First-principles data

Calculations on an O atom (bonded to 1 Ga and 3 Zn; 3.18 Å from the defect) at an O vacancy holding one H (charge -1; as H on metal; the missing O was bonded to 2 Ga and 2 Zn; nearest metals Ga at 1.1 Å, Ga at 1.7 Å, Zn at 2.3 Å, Zn at 2.4 Å and Zn at 3.5 Å) in amorphous GaZnO_x (Ga/Zn = 1/1) with HSE06 on r2SCAN geometries (remark: such values missed their lab check; a learned potential made the glass; metals trap two of the electrons) yield a quadrupole coupling C_Q of ¹⁷O of -2.25 MHz. Calculations on an O atom (bonded to 2 Ga and 1 Zn at 1.83 to 1.97 Å) (the lower in coupling of 2 such) in amorphous Ga-Zn oxide (Ga:Zn = 5:1) (defect-free, quenched sample 7) with r²SCAN (remark: such values missed their lab check; a learned potential made the glass) yield a quadrupole coupling C_Q of ¹⁷O of 5.40 MHz and a field-gradient asymmetry η of 0.42. With r²SCAN, we obtain for an O atom (neighbours Ga at 1.80 Å (which has 4 O), Ga at 1.83 Å (4 O), Zn at 2.22 Å (5 O); 3.14 Å from the defect) at an O vacancy holding one H (charge +1; as H on metal; the missing O was bonded to 3 Ga; nearest metals Ga at 1.8 Å, Ga at 1.9 Å, Ga at 2.8 Å, Ga at 3.5 Å and Ga at 3.7 Å) in amorphous GaZnO_x (Ga/Zn = 2/1) (remark: such values missed their lab check; a learned potential made the glass; includes a lasting rearrangement of the glass; the sign means little, as η is near 1) a quadrupole coupling C_Q of ¹⁷O of -5.29 MHz and a field-gradient asymmetry η of 0.89. With HSE06 on r2SCAN geometries, we obtain for an O atom (bonded to 1 In, 1 Ga and 1 Zn; 3.92 Å from the defect) at interstitial H (charge +1; as a hydroxyl; nearest metals Ga at 2.4 Å, Ga at 2.8 Å, Ga at 2.8 Å, Zn at 2.8 Å and Ga at 2.9 Å) in amorphous mixed oxide of indium, gallium and zinc in the atomic proportions 1:2:1 (remark: such values missed their lab check; a learned potential made the glass; includes a lasting rearrangement of the glass) a quadrupole coupling C_Q of ¹⁷O of 4.82 MHz. Calculations on an O atom (bonded to 2 In and 1 Ga; 2.41 Å from the defect) at an O vacancy with one H 2.7 Å away (charge -1; as H on metal; the missing O was bonded to 1 In and 2 Ga; the metals nearest to the vacant site are Ga at 0.8 Å, In at 2.3 Å, Ga at 2.8 Å, Ga at 3.2 Å and Ga at 3.5 Å) in amorphous InGaO_x (In/Ga = 1/2) with LAK on r2SCAN geometries (remark: such values missed their lab check; a learned potential made the glass; metals trap two of the electrons, and in HSE06 such forms are almost never as stable as charge +1) yield a quadrupole coupling C_Q of ¹⁷O of -3.32 MHz. Calculations on an O atom (bonded to 1 In, 1 Ga and 1 Zn; to 1 In, 2 Ga and 1 Zn without the defect; 2.69 Å from the defect) at interstitial H (charge +1; as a hydroxyl; nearest metals Ga at 2.5 Å, In at 2.6 Å, In at 2.7 Å, In at 2.8 Å and In at 2.8 Å) in amorphous mixed oxide of indium, gallium and zinc in the atomic proportions 3:2:1 with HSE06 on r2SCAN geometries (remark: such values missed their lab check; a learned potential made the glass; the sign means little, as η is near 1) yield a quadrupole coupling C_Q of ¹⁷O of -3.70 MHz. With HSE06 on r2SCAN geometries, we obtain for an O atom (bonded to 3 Ga at 1.87 to 1.90 Å) in amorphous In-Ga-Zn oxide (In:Ga:Zn = 1:4:1) (defect-free, quenched sample 8) (remark: such values missed their lab check; a learned potential made the glass) a quadrupole coupling C_Q of ¹⁷O of 6.74 MHz. Calculations on an O atom (bonded to 2 In, 1 Ga and 1 Zn; 3.05 Å from the defect) at interstitial H (charge +1; as a hydroxyl; nearest metals Ga at 2.5 Å, In at 2.7 Å, In at 2.9 Å, Zn at 3.1 Å and Ga at 3.1 Å) in amorphous mixed oxide of indium, gallium and zinc in the atomic proportions 2:3:1 with r²SCAN (remark: such values missed their lab check; a learned potential made the glass) yield a quadrupole coupling C_Q of ¹⁷O of 3.12 MHz and a field-gradient asymmetry η of 0.70.